We ran transition-state theory on HSE06-D3(BJ)//r2SCAN+rVV10 on MoOCl4 adsorbed on a full inhibitor layer of (dimethylamino)trimethylsilane (bound by SiMe3(NMe2) + H* → SiC3H9* + C2H7N; 2.8 per nm²), less one molecule per cell, on non-crystalline SiO2 with 4.1 surface OH groups per square nanometer (1.45 nm² surface unit cell, gas-phase pressure of 10 Pa) (remark: not checked against measurements; one patch of a glass that a learned potential made; the slab has a lower form; with estimated vibrations) and found that its log10 θ_mol,eq (fractional, non-reactive) at 400 °C is -7.9.
We ran transition-state theory on HSE06-D3(BJ)//r2SCAN+rVV10 on MoCl5 adsorbed on a full inhibitor layer of 2,2,6,6-tetramethyl-3,5-heptanedione (enol) (bound by Hthd + NH2* → C11H19O2* + NH3; 1.7 per nm²) on amorphous Si3N4 surface with 4.3 NH2 nm⁻² and 4.3 NH nm⁻² (1.16 nm² surface unit cell, gas-phase pressure of 10 Pa) (remark: not checked against measurements; its electronic state is in doubt; one patch of a glass that a learned potential made; the slab has a lower form; with estimated vibrations) and found that its log10 θ_mol,eq (fractional, non-reactive) at 400 °C is -8.6.
We ran transition-state theory on rev-vdW-DF2//r2SCAN+rVV10 on tricarbonyl(cycloheptatriene)molybdenum adsorbed on a full inhibitor layer of 3-hexyne (bound by hexyne → C6H9* + ½ H2; 3.4 per nm²), less one molecule per cell, on clean tungsten (110) surface (1.48 nm² surface unit cell, gas-phase pressure of 10 Pa) (remark: not checked against measurements; it binds more strongly between the inhibitors; with estimated vibrations) and found that its log10 θ_mol,eq (fractional, non-reactive) at 250 °C is -10.4.